DFT results

| Crystal | Symmetry | Functional | Remark | Formation energy [eV per atom] | lab value |
|---|---|---|---|---|---|
| Ga4Al3As7 | No. 160 | GGA-PBEsol | - | -0.36 | - |
| TaNbCo4 | R-3m | MACE-MPA-0 (machine-learned potential) | - | -0.19 | - |
| TiNbCu6 | No. 25 | rSCAN | doubtful: it includes the strain energy of another functional's geometry | 0.00 | - |
| Ta2O5 | No. 25 | GGA-PBE | doubtful: it includes the strain energy of another functional's geometry | -2.80 | Ta2O5 (phase not stated): formation enthalpy = -2091.6 kJ/mol (298 K) |
| Mn6ZnSnC2 | P4/mmm | SCAN | doubtful: it includes the strain energy of another functional's geometry | 0.07 | - |
| Sr2ZrTiO6 | No. 99 | MS2 | doubtful: it includes the strain energy of another functional's geometry | -3.39 | - |
| hexagonal CdS | - | SevenNet-0 (machine-learned potential) | doubtful: it includes the strain energy of another functional's geometry | -0.63 | formation enthalpy = -162 kJ/mol, or -0.84 eV/atom (α (hexagonal), 298 K) |
| HfSi2C3 | No. 156 | SevenNet-l3i5 (machine-learned potential) | - | 0.18 | - |